{"compound": "clean TiC(100) vs. a-SiO₂ with 4.1 OH/nm²", "system": "initial uptake of Mo(CO)6 with no inhibitor, under 10 Pa of precursor", "method": "transition-state theory on optB88-vdW//r²SCAN+rVV10 (no better than guessing on published processes)", "remark": "r2SCAN+rVV10 missed its lab check on sticking probabilities; first steps on ideal surfaces, not a film's selectivity; one patch of a glass that a learned potential made; the limits are for a further step that takes 1 s or no time; the slab has a lower form; this approach missed its lab check on selectivity; uptake on TiC(100) may be too low", "lower limit of lg(r_TiC(100)/r_SiO₂) at 150 °C": 0.7, "lower limit of lg(r_TiC(100)/r_SiO₂) at 250 °C": -2.6, "lower limit of lg(r_TiC(100)/r_SiO₂) at 350 °C": -4.8, "upper estimate of the log10 relative uptake rate, TiC (100) versus SiO₂, at 150 °C": 6.3, "upper estimate of the log10 relative uptake rate, TiC (100) versus SiO₂, at 250 °C": 4.8, "upper estimate of the log10 relative uptake rate, TiC (100) versus SiO₂, at 350 °C": 3.8}